Computed values

Crystal	Symmetry	Functional	Remark	Net magnetic moment [μB per atom]
Tb₂SeS	I4₁/amd, tetragonal	DFT (r2SCAN)	4f moments left out	0.00
Bi2Te2Se	R-3m	HSE06+D3	-	0.00